* (010) YCaO4 surface in Cm, no. 8, 5.6 Å film: hybrid DFT (HSE06) (remark: doubtful: it includes the strain energy of another functional's geometry) specific surface energy 0.81 J m⁻²
* (100) InPd7 surface in I4/mmm, no. 139, 9.8 Å film: SG4 (remark: doubtful: it includes the strain energy of another functional's geometry) specific surface energy 1.81 J m⁻²
* HfAuAg in P4/nmm, (100) surface, 10.3 Å film: hybrid DFT (HSE06) (remark: doubtful: it includes the strain energy of another functional's geometry) specific surface energy 1.58 J m⁻²
* (010) HgTi2Br4 surface in C2/m, no. 12, 6.9 Å film: DFT (r2SCAN) specific surface energy 0.20 J m⁻²
* (110) InP surface, 14.5 Å film: hybrid DFT (HSE06) specific surface energy 0.69 J m⁻² [experiment: surface energy 0.86 J/m² (single crystal, (110) face, indentation bend fracture)]
* (100) Mo6W3Nb2 surface in C2/m, no. 12, 14.2 Å film: rMS-RPBEl (remark: doubtful: it includes the strain energy of another functional's geometry) specific surface energy 3.20 J m⁻²
* BaPdSi in P213, (001) surface, 13.3 Å film: DFT (r2SCAN) specific surface energy 0.97 J m⁻²
* La2Pt3NiIn2 in P3m1, (11-20) surface, 4.6 Å film: optB88-vdW (remark: doubtful: it includes the strain energy of another functional's geometry) specific surface energy 1.17 J m⁻²
* (101) scheelite-type VLuO4 surface, 9.0 Å film: HISS (remark: doubtful: it includes the strain energy of another functional's geometry) specific surface energy 1.04 J m⁻²
* TiWB2 in Amm2, (110) surface, 4.4 Å film: hybrid DFT (HSE06) (remark: doubtful: it includes the strain energy of another functional's geometry) specific surface energy 3.48 J m⁻²
* (110) ordered RuGe0.2Si0.8 surface in P4/mmm, no. 123, 8.3 Å film: N12 (remark: doubtful: it includes the strain energy of another functional's geometry) specific surface energy 1.93 J m⁻²
* (110) ordered AlP0.5As0.5 surface in I-42d, no. 122, 3.9 Å film: MACE-MPA-0 (machine-learned potential) specific surface energy 0.68 J m⁻²
* (101) Ti2YS4I surface in P4/mmm, no. 123, 4.1 Å film: DFT (r2SCAN) specific surface energy 0.30 J m⁻²
* (11-20) SnPd surface in P63/mmc, no. 194, 4.1 Å film: r²SCAN+SOC (remark: doubtful: it includes the strain energy of another functional's geometry) specific surface energy 0.95 J m⁻²
* (100) InCuPt2 surface in I4/mmm, no. 139, 4.0 Å film: hybrid DFT (HSE06) (remark: doubtful: it includes the strain energy of another functional's geometry) specific surface energy 1.60 J m⁻²
* (11-20) BiCuS2 surface in R-3m, no. 166, 8.3 Å film: DFT (PBEsol) specific surface energy 0.24 J m⁻²
* (110) GaSc3O surface in Cmcm, no. 63, 6.4 Å film: hybrid DFT (HSE06) (remark: doubtful: it includes the strain energy of another functional's geometry) specific surface energy 1.42 J m⁻²
* (110) Bi2SnHg surface in Fm-3m, no. 225, 5.4 Å film: PET-OMAD-S (machine-learned potential) specific surface energy 0.28 J m⁻²
* (001) Rh4MgSe8 surface in F-43m, no. 216, 15.6 Å film: PET-MAD-S 1.6 (machine-learned potential) specific surface energy 0.39 J m⁻²
* (11-20) Ba2NH surface in P-3m1, no. 164, 3.9 Å film: DFT (LDA) (remark: doubtful: it includes the strain energy of another functional's geometry) specific surface energy 0.49 J m⁻²
* (100) SnIr2SrSb surface in P4/nmm, no. 129, 4.4 Å film: DFT (PBEsol) specific surface energy 0.92 J m⁻²
* (100) Al5Ni4Ru surface in C2/m, no. 12, 11.8 Å film: HSE12s (remark: doubtful: it includes the strain energy of another functional's geometry) specific surface energy 1.99 J m⁻²
* AgCl in P42/mnm, (110) surface, 7.5 Å film: HISS (remark: doubtful: it includes the strain energy of another functional's geometry) specific surface energy 0.12 J m⁻²
* (11-20) SnPb2SSe2 surface in P-3m1, no. 164, 6.3 Å film: DFT (PBEsol) specific surface energy 0.57 J m⁻²
* (100) AlCuCa surface in Pnma, no. 62, 3.5 Å film: DFT (PBEsol) specific surface energy 1.04 J m⁻²
* (010) Hf2N2O surface in P21/m, no. 11, 5.1 Å film: HISS (remark: doubtful: it includes the strain energy of another functional's geometry) specific surface energy 2.25 J m⁻²
* (110) PtIrGe4 surface in I41/amd, no. 141, 8.4 Å film: DFT (r2SCAN) specific surface energy 1.04 J m⁻²
* (010) K2CsCl3 surface in Immm, no. 71, 6.6 Å film: r²SCAN+SOC (remark: doubtful: it includes the strain energy of another functional's geometry) specific surface energy 0.11 J m⁻²
* (11-20) HCoOCl surface in P63mc, no. 186, 8.2 Å film: DFT (r2SCAN) specific surface energy 0.39 J m⁻²
* (10-10) GaPt2La surface in P63/mmc, no. 194, 15.2 Å film: HISS (remark: doubtful: it includes the strain energy of another functional's geometry) specific surface energy 1.68 J m⁻²
* (11-20) NbTiC surface in R3m, no. 160, 4.6 Å film: DFT (r2SCAN) specific surface energy 3.06 J m⁻²
* (110) Al3CuNiCo surface in P4mm, no. 99, 4.1 Å film: PBEsol+SOC specific surface energy 1.86 J m⁻²